Compound & Symmetry & Theory & Density of states within about 0.2 eV of the Fermi level [states/eV per atom] \\
\hline
Mo2WV2 & R-3m, rhombohedral & DFT (PBEsol) & 0.579 \\